{"compound": "rhombohedral InAlS3", "space_group": "R-3c, rhombohedral", "method": "MACE-MPA-0 (machine-learned potential)", "isotropic shear modulus μ (Hill approximation) [GPa]": 24.15, "Hill Young's modulus E_H [GPa]": 65.49, "single-crystal elastic constant C11 [GPa]": 126.3, "single-crystal elastic constant C12 [GPa]": 91.03, "single-crystal elastic constant C13 [GPa]": 39.69, "single-crystal elastic constant C33 [GPa]": 106.2}
{"compound": "trigonal Ge2VSbTe5", "space_group": "P3m1, trigonal", "method": "rVV10", "volume per atom [A^3/atom]": 29}